{"compound": "amorphous HfSiO4", "system": "reaction Hf-O + CH3OH → Hf-OCH3 + H-O of one molecule with one Hf-O bond, at one 2 Å bond picked for a low transition state, with the attacked Hf bonded to 6 O, and the leaving O to 1 Si and 1 Hf at an angle of 164° to the bond", "method": "rev-vdW-DF2 on r2SCAN+rVV10 geometries", "remark": "not checked against measurements; a learned potential made the glass; other bonds change too; the search is unsure in glasses with a metal", "energy of the pre-reaction complex relative to the gas-phase molecule and the bare glass [eV]": -0.70}
{"compound": "amorphous InGaZnO4", "system": "reaction Zn-O + H2 → Zn-H + H-O of one molecule with one Zn-O bond, at one 1.99 Å bond picked for a low product, with the attacked Zn bonded to 4 O, and the leaving O to 1 Ga, 1 Zn and 1 In at angles of 100° and 116° to the bond", "method": "r2SCAN+rVV10", "remark": "not checked against measurements; a learned potential made the glass; other bonds change too; the search is unsure in glasses with a metal; includes a lasting rearrangement of the glass", "energy of the pre-reaction complex relative to the gas-phase molecule and the bare glass [eV]": 0.79}
{"compound": "hydrogenated amorphous SiCN with 21 atomic percent hydrogen (simulated as Si46N32C26H28)", "system": "reaction Si-H + HBr → Si-Br + H2 of one molecule with one Si-H bond, attack at Si bearing 1 H and 3 C, leaving H attached to 1 Si, at one 1.49 Å bond selected for a low-energy TS", "method": "rev-vdW-DF2 on r2SCAN+rVV10 geometries", "remark": "not checked against measurements; the glass is a bond-switching model; this glass's gap and easiest reactions may be those of defects", "energy of the pre-reaction complex relative to the gas-phase molecule and the bare glass [eV]": -0.11}
{"compound": "SiCO glass without hydrogen (carbon content 9 at.%, represented by Si42C10O64)", "system": "reaction Si-O + H2S → Si-SH + H-O of one molecule with one Si-O bond, one representative site, d(Si–O) = 1.63 Å, ∠Si–O–Si = 134°, attacked Si bound to 4 O, leaving O to 2 Si", "method": "PBE0-D3(BJ) on r2SCAN+rVV10 geometries", "remark": "not checked against measurements; the glass is a bond-switching model", "energy of the pre-reaction complex relative to the gas-phase molecule and the bare glass [eV]": -0.52}
{"compound": "TiO2 in non-crystalline form", "system": "reaction Ti-O + CH3OH → Ti-OCH3 + H-O of one molecule with one Ti-O bond, single typical site: bond length 1.96 Å, Ti under attack with 6 O neighbors, departing O with 3 Ti neighbors and angles to the bond of 99° and 102°", "method": "PBE0-D3(BJ) on r2SCAN+rVV10 geometries", "remark": "not checked against measurements; a learned potential made the glass; other bonds change too; the search is unsure in glasses with a metal", "energy of the pre-reaction complex relative to the gas-phase molecule and the bare glass [eV]": 0.26}
{"compound": "HfO2 in non-crystalline form", "system": "reaction Hf-O + H2S → Hf-SH + H-O of one molecule with one Hf-O bond, single typical site: bond length 2.01 Å, Hf under attack with 5 O neighbors, departing O with 3 Hf neighbors and angles to the bond of 104° and 137°", "method": "r2SCAN on r2SCAN+rVV10 geometries", "remark": "not checked against measurements; a learned potential made the glass; other bonds change too; the search is unsure in glasses with a metal", "energy of the pre-reaction complex relative to the gas-phase molecule and the bare glass [eV]": 5.13}
{"compound": "GeSe in non-crystalline form", "system": "reaction Ge-Ge + H2S → Ge-SH + H-Ge of one molecule with one Ge-Ge bond, attack at Ge bearing 3 Se and 1 Ge, leaving Ge bearing 2 Se and 2 Ge at 95°, 100° and 168° to the reacting bond, one 2.59 Å bond chosen for low transition-state energy", "method": "rev-vdW-DF2 on r2SCAN+rVV10 geometries", "remark": "not checked against measurements; a learned potential made the glass", "energy of the pre-reaction complex relative to the gas-phase molecule and the bare glass [eV]": 0.05}
{"compound": "a-SiO2 after densification", "system": "reaction Si-O + NH3 → Si-NH2 + H-O of one molecule with one Si-O bond, one representative site, d(Si–O) = 1.62 Å, ∠Si–O–Si = 125°, attacked Si bound to 4 O, leaving O to 2 Si", "method": "PBE0-D3(BJ) on r2SCAN+rVV10 geometries", "remark": "not checked against measurements; the glass is a bond-switching model; other bonds change too", "energy of the pre-reaction complex relative to the gas-phase molecule and the bare glass [eV]": 0.85}